Q: What does PBE give for Pb2SnTiO6 (P4mm) (+2.4% uniaxial strain along [110])?
A: The lattice constant a is 5.727 Å, the lattice constant c is 4.238 Å, the density is 8.090 g/cm³, the mean distance to the nearest neighbour is 2.069 Å, the shortest distance from Pb to its first shell of neighbours is 2.546 Å and the longest distance from Pb to its first shell of neighbours is 2.915 Å.

Task: estimate the PET-OMat-S (machine-learned potential) result for orthorhombic PtNiGeSi (Pmc21) (-0.5% (001) biaxial strain).
Answer: volume 14.5 Å³/atom

Q: What does r²SCAN give for a 2D sheet of Sb2SeTe2?
A: The calculated smallest direct gap is 1.052 eV.

Q: What does PBEsol give for orthorhombic Ga4PAs3 (Pmm2)?
A: The volume is 22.0 Å³/atom.

Q: What does PET-OMAD-S (machine-learned potential) give for rhombohedral Ti3VC2N2 (R3m)?
A: The shear modulus (Hill average) is 164.1 GPa, the Young's modulus (Hill average) is 407.1 GPa, the elastic constant C11 is 474.7 GPa, the elastic constant C12 is 144.3 GPa, the elastic constant C13 is 170.8 GPa and the elastic constant C33 is 434.4 GPa.

Task: estimate the PBE result for monoclinic Sr2PtPd3As4 (Cm) (-2.4% (001) biaxial strain).
Answer: density of states within about 0.2 eV of the Fermi level 0.446 states/eV per atom, energy relative to the unstrained cell 11.59 meV/atom and mean in-plane stress, positive in tension -3.745 GPa

Task: estimate the PBEsol result for tetragonal LaCu2Sn2 (P4/nmm) (remark: doubtful: the k-mesh, or the interpolation on it, may be too coarse).
Answer: density of states within about 0.2 eV of the Fermi level 0.347 states/eV per atom

Task: estimate the r²SCAN result for CdHg3SeTe3 (P4/mmm).
Answer: density of states within about 0.2 eV of the Fermi level 0.468 states/eV per atom

Task: estimate the r²SCAN result for monoclinic ZrPdTe2S2 (P2/m).
Answer: mean distance from the Zr site to its 6 nearest neighbours 2.804 Å

Q: What does PBE+D3(BJ) give for hexagonal AuGaSe2 (P-6m2)?
A: The lattice constant a is 4.260 Å, the lattice constant c is 20.49 Å, the density is 6.568 g/cm³ and the mean distance to the nearest neighbour is 2.527 Å.

Q: What does MACE-MPA-0 (machine-learned potential) give for orthorhombic lead zirconate titanate 50/50 (Pmm2) (+0.5% (100) biaxial strain) (remark: doubtful: it relaxed to a cell whose proportions differ from the given one's by over 8%)?
A: The volume is 14.8 Å³/atom.

Q: What does PBE give for tetragonal Fe4NiBi2 (I4/mcm)?
A: The lattice constant a is 10.28 Å and the lattice constant c is 4.478 Å.

Q: What does AM05 give for CoZnTe2 (P-3m1) (-0.75% uniaxial strain along [11-20])?
A: The density of states within about 0.2 eV of the Fermi level is 0.686 states/eV per atom, the mean Fermi velocity is 4.489 10⁵ m/s, the energy relative to the unstrained cell is 0.267 meV/atom and the uniaxial stress, positive in tension is -0.554 GPa.

Q: What does PBE give for hexagonal Rb4CuPBr3 (P-6m2) (under 0.5 GPa pressure)?
A: The lattice constant a is 9.977 Å, the lattice constant c is 4.250 Å, the density is 3.065 g/cm³, the mean distance to the nearest neighbour is 3.105 Å, the shortest distance from Cu to its first shell of neighbours is 2.125 Å and the longest distance from Cu to its first shell of neighbours is 2.125 Å.

Task: estimate the PBEsol result for tetragonal Sr2TiPbO6 (P4/mmm).
Answer: bulk modulus 136 GPa

Measurements on BiTaO4 (phase not stated) find a density of 9.149 g/cm³ (from XRD lattice parameters).
Task: estimate the PBEsol result for tetragonal bismuth orthotantalate (I41/a).
Answer: density 9.539 g/cm³, mean distance to the nearest neighbour 1.973 Å, lattice constant a 5.311 Å, lattice constant c 11.20 Å and shortest distance from Bi to another atom 2.423 Å

Task: estimate the PBEsol result for rhombohedral TaCr3Si4 (R3) (+1% [0001] uniaxial strain).
Answer: lattice constant a 6.548 Å, lattice constant c 8.322 Å, density 7.243 g/cm³, mean distance to the nearest neighbour 2.343 Å, shortest distance from Si to its first shell of neighbours 2.298 Å and longest distance from Si to its first shell of neighbours 3.059 Å

Q: What does PET-OMAD-S (machine-learned potential) give for BaNi2As2 (C2/m) (-1.2% biaxial strain in the (001) plane)?
A: The volume is 19.1 Å³/atom.

Task: estimate the PBEsol result for monoclinic Ru3RhCo2Al6 (Cm) (-2.4% (001) biaxial strain).
Answer: lattice constant a 8.109 Å, lattice constant b 5.705 Å, lattice constant c 6.643 Å, density 7.797 g/cm³, mean distance to the nearest neighbour 2.461 Å and shortest distance from Co to its first shell of neighbours 2.464 Å

In the lab, AuCu3 (phase not stated) shows a formation enthalpy of -6.84 kcal/mol (298.15 K).
Q: What does PBE give for rhombohedral AuCu3 (R-3m) (remark: doubtful: it includes the strain energy of another functional's geometry)?
A: The formation energy is 0.08 eV/atom.

Q: What does SevenNet-0 (machine-learned potential) give for trigonal HfNbN2 (P-3m1)?
A: The formation energy is -1.40 eV/atom.

Task: estimate the PBEsol result for orthorhombic MnCoPdNi (Pmmm) (-0.5% (001) biaxial strain) (remark: doubtful).
Answer: mean Fermi velocity 2.349 10⁵ m/s

Task: estimate the LDA result for monoclinic Sc2InGaB2N6 (C2).
Answer: hole mass (harmonic mean over directions) 1.837 m_e

Task: estimate the PET-MAD-S 1.6 (machine-learned potential) result for hexagonal W2MoN3 (P-6m2).
Answer: lowest optical phonon at the zone centre (negative if imaginary) 66.13 cm⁻¹

Task: estimate the PBEsol result for rhombohedral lithium metaarsenate (R-3c) (+0.5% (0001) biaxial strain) (remark: doubtful).
Answer: hole mass (harmonic mean over directions) 1.401 m_e

Task: estimate the PBEsol result for a 2D sheet of tantalum(IV) selenide (ε_biax = -1% in plane).
Answer: lowest optical phonon at the zone centre (negative if imaginary) 136.5 cm⁻¹

Task: estimate the EAM (force field) result for tetragonal CoNiAl2 (P4/mmm) ((110)-plane biaxial strain: -3.6%, cell clamped out of plane).
Answer: energy relative to the unstrained cell 31.27 meV/atom and mean in-plane stress, positive in tension -11.79 GPa

Q: What does PBEsol give for monoclinic Pb4Se3Te (C2/m) (+0.75% (100) biaxial strain)?
A: The longest distance from Se to its first shell of neighbours is 3.092 Å and the strain normal to the (100) plane is -0.827 %.

Task: estimate the PBE+D3(BJ) result for trigonal Sc2TeSe (P3m1) (-1.6% (0001) biaxial strain).
Answer: strain normal to the (0001) plane 1.304 %

Task: estimate the PBE result for monoclinic sodium chromium oxide (C2/m) (+2.25% shear, axes [010] and [001]).
Answer: calculated band gap 1.65 eV

Q: What does PBEsol give for LiAsF6 (R-3) (+1.6% biaxial strain in the (0001) plane) (remark: doubtful: two programs disagree under PBEsol)?
A: The volume is 12.5 Å³/atom.

Q: What does rev-vdW-DF2 give for monoclinic Mg2CuGeO4 (Cm) (-1.5% [001] uniaxial strain)?
A: The density of states within about 0.2 eV of the Fermi level is 0.309 states/eV per atom, the energy relative to the unstrained cell is 0.903 meV/atom and the uniaxial stress, positive in tension is -1.656 GPa.